Simulation summary

Formula	Symmetry	System	Functional	Remark	Result
NbMoTe4	-	sheet, +1% biaxial strain in its plane	DFT-LDA	-	N(E) within ~0.2 eV of E_F 0.762 states/eV per atom
CuAgCo2	No. 10	biaxial ε_∥ = +2.25%, (001) plane	GGA-PBEsol	doubtful	strain energy per atom 13.51 meV atom⁻¹